{"compound": "monoclinic HfO₂", "system": "substitutional Se impurity at the O site (Se_O), on the O site with 3 Hf neighbours at a mean 2.08 Å, net spin 0 μB at charge +6 and 1 μB at charge +5, in a metastable form at charge +5", "method": "DD-r²SCAN", "remark": "it has rearranged away from the named sites; one charge is never the lowest (negative U); an unsure charge correction; the host also self-traps holes; such barriers missed their lab check, and real ones can be far lower", "classical hole capture barrier at charge +5 from the configuration coordinate diagram [eV]": 0.00, "Marcus activation energy for hole capture by the defect in charge state +5 [eV]": 0.01}
{"compound": "bare W(110)", "system": "tetrakis(tert-butoxo)hafnium adsorbed on a full inhibitor layer of (dimethylamino)trimethylsilane (bound by SiMe3(NMe2) → SiC5H14N* + ½ H2; 2.0 per nm²), less one molecule per cell,, 1.48 nm² cell", "method": "transition-state theory on rev-vdW-DF2//r²SCAN+rVV10", "remark": "not checked against measurements; with estimated vibrations", "Arrhenius desorption activation energy of the intact molecule at 250 °C [eV]": 1.02, "150 °C rate constant for desorption as the intact molecule, as log10(k/s⁻¹)": 8.6, "250 °C rate constant for desorption as the intact molecule, as log10(k/s⁻¹)": 11.0, "350 °C rate constant for desorption as the intact molecule, as log10(k/s⁻¹)": 12.5}
{"compound": "amorphous In-Ga-Zn oxide (In:Ga:Zn = 2:1:2)", "system": "In atom (neighbours O at 2.08, 2.10, 2.23, 2.30, 2.33 and 2.52 Å; nearest metal Zn at 3.13 Å; 3.67 Å from the defect) at an O vacancy (charge +1; the missing O was bonded to 2 In and 2 Zn; nearest metals In at 2.3 Å, In at 2.3 Å, Zn at 2.7 Å, Zn at 3.1 Å and In at 3.7 Å)", "method": "LAK on r²SCAN geometries", "remark": "not checked against measurements; a learned potential made the glass; it may ionize in a larger cell; the isotropic part lacks core polarization; this form is never the stable one in HSE06", "¹¹⁵In Fermi contact hyperfine coupling [MHz]": 141, "principal hyperfine parameter Aii of ¹¹⁵In (smallest in magnitude) [MHz]": 140, "¹¹⁵In hyperfine coupling tensor principal component (intermediate in magnitude) [MHz]": 141, "¹¹⁵In HFCC (largest-magnitude principal component) [MHz]": 143}
{"compound": "H-covered Si(110) surface, apart from the reacting sites", "system": "reaction Br* + H* → HBr(g) (recombinative desorption) at two bonded surface atoms (Si-Br and Si-H), 1.25 nm² cell", "method": "HSE06-D3(BJ)//r²SCAN+rVV10 with a CCSD(T) cluster correction", "remark": "not checked against measurements", "overall reaction energy, products separated [eV]": 3.17, "energy of reaction to the adsorbed products (desorption not included) [eV]": 3.00, "desorption energy of the gas-phase product [eV]": 0.17}
{"compound": "amorphous SiO₂ bearing 4.1 silicon-bound CH₃ groups per square nanometer", "system": "C atom (in CH3; bonded to 3 H, and to Si of the surface) of reacted AlMe3 (split into C2H6Al (on O) and CH3 (on Si)), coverage 0.69 per nm²", "method": "PBEsol ΔSCF on r²SCAN+rVV10 geometries", "remark": "its lab check passed, but had no case like this; one small patch, and a learned potential made the glass; other products may be lower", "binding energy Eb of the carbon 1s level with respect to the vacuum level of the surface without adsorbates (calibrated to one measured line) [eV]": 289.27}
{"compound": "surface reaction Si₂H₆_ads + Br_ads → SiH₃SiH₂_ads + HBr_ads on Si-terminated NbSi₂(101̄2)", "method": "RPBE//rev-vdW-DF2", "remark": "not checked against measurements", "reaction energy at infinite separation of the adsorbed species [eV]": 0.71}
{"compound": "a-InGaZnO (In:Ga:Zn = 10:1:1)", "system": "O atom (bonded to 3 In and 1 Ga at 1.95 to 2.22 Å), defect-free, quenched sample 3", "method": "r²SCAN with semicore states", "remark": "such values missed their lab check; a learned potential made the glass", "electric quadrupole coupling constant C_Q of the O-17 nucleus [MHz]": -3.06}
{"compound": "SiH₃CH₃* dissociation to SiH₂CH₃* + H* on Si-terminated RhSi(011), a MnP-type structure indexed with b < a < c", "method": "optB88-vdW//rev-vdW-DF2", "remark": "the same calculation in rev-vdW-DF2 missed its lab check", "ETS − EIS, with the adsorbed reactant as initial state [eV]": 0.02, "transition-state energy relative to the gas-phase reactant [eV]": -0.44}
{"compound": "Si₂₈B₆P₄O₇₅ model of BPSG with three B and two P for every 14 Si", "system": "one HCl molecule, at one cell's lowest site, centred 2.84 Å from the nearest atom of the undisturbed glass, closest contact H to O 1.65 Å", "method": "r²SCAN+rVV10", "remark": "not checked against measurements; the glass is a bond-switching model; for the intact gas, which may also react with the glass", "E_sol (vs. free gas, < 0 if bound) [eV]": -0.54, "zero-point vibrational energy (ZPVE) correction to the solution energy [eV]": 0.06}
{"compound": "pristine (111) facet of Cu", "system": "ordered monolayer of the phosphonic acid C11H23O3P (R-PO(OH)2 → RPO3H* + ½ H2, R = undec-10-enyl), 5.21 molecules per nm², 2 per cell", "method": "BEEF-vdW on rev-vdW-DF2 geometries", "remark": "not checked against measurements", "ΔE_rxn per molecule (vs uncoated surface + gas, negative if favourable) [eV]": -1.30, "bare-substrate work function [eV]": 4.99}
{"compound": "gaseous Pd(allyl)(OH)", "system": "name: (allyl)(hydroxo)palladium", "method": "ωB97M-V//ωB97X-D3(BJ)", "positive-ion energy change on relaxing from the neutral's geometry [eV]": -0.20, "energy change of the anion on relaxation from the neutral geometry [eV]": -0.46}
{"compound": "transition state of the gas-phase reaction Ru(chd)(CO)2 + Si(OH)(OSiH3)3 → RuH(OSi(OSiH3)3)(chd)(CO)2", "system": "singlet path; second reactant: a molecular model of a lone silanol; surface modeled: silica; chd: 1,3-cyclohexadiene", "method": "ωB97X-D3(BJ)", "breaking H–O bond length [Å]": 1.47, "MBO(H–O) for the breaking bond": 0.20, "Ru-H distance (forming bond) [Å]": 1.61, "Mayer bond order (MBO) of the Ru–H bond being formed": 0.61, "Ru-O distance (forming bond) [Å]": 2.18, "Mayer bond order (MBO) of the Ru–O bond being formed": 0.39}
{"compound": "bare AlN(10-10)", "system": "C atom (bonded to H, 2 C and Ru; one of 5 alike) of intact adsorbed RuCp2, coverage 1.08 per nm²", "method": "r²SCAN on r²SCAN+rVV10 geometries", "remark": "partly dissociated, with a bond stretched by over 18%", "ground-state q_Bader(C) [e]": -0.05, "q_Bader(C) with the core hole (hole charge included) [e]": -1.18, "increase in the adsorbate's Bader electron population with the core hole (an overestimate of the charge transfer)": 0.33, "full span of initial-state C 1s XPS shifts within the set of like atoms (highest − lowest) [eV]": 0.23}
{"compound": "a-InGaZnO (In:Ga:Zn = 5:1:6)", "system": "O atom (bonded to 1 In, 1 Ga and 2 Zn at 1.85 to 2.11 Å), defect-free, quenched sample 4", "method": "DFT-r2SCAN", "remark": "such values missed their lab check; a learned potential made the glass", "electric quadrupole coupling constant C_Q of the O-17 nucleus [MHz]": 2.89, "asymmetry parameter of the nuclear quadrupole interaction": 0.73}
{"compound": "OH⁻-induced Si–C bond scission in SiF₃–CH₃ (low-k OSG cluster model) in aqueous solution", "system": "6 further explicit waters, etchant at 1 mol/L, associative path", "method": "ωB97M-V/SMD//B3LYP-D4", "remark": "this method missed its lab check", "gas-phase electronic contribution to the activation free energy at 25 °C [kJ/mol]": 145.9, "continuum solvation contribution to ΔG‡ at 25 °C [kJ/mol]": 1.6, "ΔZPE‡ at 25 °C [kJ/mol]": -12.5, "thermal enthalpy correction to ΔG‡ (excluding ZPE) at 25 °C [kJ/mol]": -2.6, "-TΔS term in the Gibbs free energy barrier at 25 °C [kJ/mol]": 6.6}
{"compound": "dangling bond on a germanium atom with two Ge and one O nearest neighbors, in the vicinity of the Al₂O₃/Ge(001) interface", "system": "0.3 Å into the Ge from interface 2, the lower (001) face of Ge against Al2O3, total charge 0, reaction: Ge• + HF → Ge-F + H", "method": "DFT-r2SCAN", "remark": "one path at one site in one model; the released atom ends up bonded, not free; the start was held apart, and is no minimum; not checked against measurements", "reaction energy (negative = exothermic) [eV]": -0.22}
{"compound": "β-Si₃N₄(0001) surface terminated with 6.0 OH nm⁻² and 6.0 NH nm⁻²", "system": "reaction N-H* + Mo(NMe2)4 → N-Mo(NMe2)3* + HNMe2 (Mo(NMe2)4 = tetrakis(dimethylamido)molybdenum), 1.50 nm² cell", "method": "rev-vdW-DF2//r²SCAN+rVV10", "remark": "not checked against measurements; other bonds change too; the product isn't quite the equation's; the slab has a lower form", "reaction energy from the separated reactants to the separated products [eV]": 0.06}
{"compound": "amorphous InGaZnO₄ surface with OH at an areal density of 6.9 nm⁻²", "system": "Cl atom (bonded to In, and to In of the surface) of intact adsorbed InCl3, coverage 0.86 per nm²", "method": "r²SCAN ΔSCF on r²SCAN+rVV10 geometries", "remark": "its lab check passed, but had no case like this; one small patch, and a learned potential made the glass; the surface is metastable, as it has a lower form; partly dissociated, with a bond stretched by over 18%; a bond of the surface opens", "binding energy Eb of the chlorine 2p3/2 level with respect to the vacuum level of the surface without adsorbates (calibrated to one measured line) [eV]": 203.64}
{"compound": "Al(CH₃)ClI on Al-terminated Al₃Ti(110)", "method": "rev-vdW-DF2", "remark": "this method missed its lab check; some starts fell apart, so it may be short-lived", "adsorption energy, with more negative values meaning stronger binding [eV]": -1.89, "ΔEf (vs. Al(s), CH₄(g), HCl(g), HI(g), H₂(g)) [eV]": -3.30}
{"compound": "the gas-phase ion-pair formation e⁻ + RuMeF2 → RuMeF⁺ + F⁻ + e⁻", "method": "PBE0-D3(BJ)//ωB97X-D3(BJ)", "remark": "not checked against measurements", "thermochemical threshold at 0 K [eV]": 9.81}
{"compound": "the gas-phase dissociation AlMe(Me-amd)⁺ → Al(Me-amd) + CH3⁺", "system": "Me-amd: N,N'-dimethylacetamidinato", "method": "ωB97M-V//ωB97X-D3(BJ)", "remark": "not checked against measurements", "dissociation energy D_0 [eV]": 6.90}
{"compound": "an O vacancy holding one H in amorphous In-Ga-Zn oxide (In:Ga:Zn = 1:3:2)", "system": "mean over 3 sites with 2 In + 1 Ga + 1 Zn around the site", "method": "DFT-HSE06", "remark": "a learned potential made the glass; not checked against measurements; leaves out levels buried in the valence band; some of its traps are shallow in r2SCAN, and may ionise in a larger cell", "Ed − EC (filled KS defect level), q = -1 [eV]": -0.99}
{"compound": "dissociation of adsorbed NH₂N into adsorbed NHN and H on Mo/N-terminated β-Mo₂N(001)", "method": "rev-vdW-DF2", "remark": "this method missed its lab check", "ETS − EIS, with the adsorbed reactant as initial state [eV]": 0.76}
{"compound": "amorphous form of In₂O₃", "system": "O atom (bonded to 4 In at 2.18 to 2.37 Å), defect-free, quenched sample 4", "method": "HSE06 on r²SCAN geometries", "remark": "such values missed their lab check; a learned potential made the glass", "electric quadrupole coupling constant C_Q of the O-17 nucleus [MHz]": 3.56}
{"compound": "freestanding (101)-oriented nonpolar Pbcn Hf₀.₅Zr₀.₅O₂ thin film with a thickness of 3 cation layers", "system": "indexed on a 4.9 × 5.7 × 5.2 Å cell, Hf and Zr in alternate planes, bare", "method": "one-shot HSE06 on r²SCAN+rVV10 orbitals and geometries", "remark": "not checked against measurements; the film left that phase as it relaxed, and what it became depends on the search", "slab energy in excess of the bulk crystal divided by the total area of both surfaces [J m⁻²]": 1.197, "energy above the bulk monoclinic (P21/c) polymorph [meV per cation]": 1101.3}
{"compound": "Bi-doped Si₃Ge (P-4m2, 2.08% of Si sites substituted, 7.5×10²⁰ cm⁻³)", "system": "ordered alloy, periodic array of neutral dopants, site beside 2 Si and 2 Ge, at the undoped r2SCAN lattice, site symmetry mm2, no spin-orbit coupling", "method": "TASK on r²SCAN geometries", "remark": "not checked against measurements; another form is close in energy, and other methods may prefer it", "energy of the conduction valley at 0.33 of the way from Γ to Z relative to the band edge (undoped host) [eV]": 0.254, "change on doping in the energy of the conduction valley at 0.33 of the way from Γ to Z relative to the band edge [eV]": -0.059}
{"compound": "gaseous NiCl2(PH3)", "method": "PBE0-D3(BJ)", "remark": "a ground state's spin is unsure", "total dipole moment [D]": 4.97, "HOMO energy level [eV]": -7.75, "computed HOMO-LUMO separation [eV]": 4.24, "vibrational zero-point energy [kJ/mol]": 76.5, "S° at T = 298 K [J/(mol K)]": 384, "harmonic wavenumber of the most intense infrared absorption [cm^-1]": 459}
{"compound": "Cu₂O(100) with a bridging OH density of 5.6 nm⁻², as a model of the native oxide on Cu", "system": "reaction Ru(chd)(CO)3 → C9H7O3Ru* + H* (by C-H scission; Ru(chd)(CO)3 = tricarbonyl(1,3-cyclohexadiene)ruthenium), 1.43 nm² cell, gas at 10 Pa", "method": "transition-state theory on rev-vdW-DF2//r²SCAN+rVV10", "remark": "this method missed its lab check on sticking probabilities; a lower path may exist; with estimated vibrations", "log10 k_fwd (k_fwd in s⁻¹, adsorbed reactant) at 250 °C": -5.5}
{"compound": "unsupported (010) thin film of β-phase (C2/m) Ga₂O₃ with a thickness of 10 cation layers", "system": "indexed on a 12.2 × 3.0 × 5.8 Å cell, with 2 H2O taken up on each face per 69 Å² cell", "method": "r²SCAN+rVV10", "remark": "not checked against measurements", "mean interplanar spacing of cation planes 1 and 2 over both film surfaces, indexed from each surface inwards [Å]": 1.565, "mean interplanar spacing of cation planes 2 and 3 over both film surfaces, indexed from each surface inwards [Å]": 1.488, "mean interplanar spacing of cation planes 3 and 4 over both film surfaces, indexed from each surface inwards [Å]": 1.549, "mean interplanar spacing of cation planes 4 and 5 over both film surfaces, indexed from each surface inwards [Å]": 1.503, "mean interplanar spacing of cation planes 5 and 6 over both film surfaces, indexed from each surface inwards [Å]": 1.536}
{"compound": "Ge(111), with one H on each top Ge atom", "system": "etch step (*Ge)SiH2F + H2O(g) → *GeH + SiH2F(OH)(g) (H2O breaking the last Si-Ge back bond), 1.25 nm² cell", "method": "r²SCAN+rVV10", "final-state length of the newly formed Ge–H bond [Å]": 1.54}
{"compound": "wurtzite ZnO", "space_group": "P63mc", "system": "Li migration by the interstitial mechanism, path: the lowest for long-range travel along one line, charge +1", "method": "DFT-r2SCAN", "remark": "a rival form or path lies close; not checked against measurements", "energy barrier to migration with the cell volume changed hydrostatically by -1.5% [eV]": 0.636, "energy barrier to migration with the cell volume changed hydrostatically by +1.5% [eV]": 0.604, "Em at -2% biaxial (001) in-plane strain [eV]": 0.720, "Em at +2% biaxial (001) in-plane strain [eV]": 0.520, "migration energy at -1% strain under uniaxial stress along [100] [eV]": 0.633, "migration energy at +1% strain under uniaxial stress along [100] [eV]": 0.606}
{"compound": "cyclo[CCCH2CHCHCHCHCH2] adsorbed on Al/Ir-terminated IrAl(110)", "method": "rev-vdW-DF2", "shortest C–Ir bond length between adsorbate and surface [Å]": 2.12, "shortest C–Al bond length between adsorbate and surface [Å]": 2.16, "longest carbon-carbon bond length in the adsorbate [Å]": 1.54}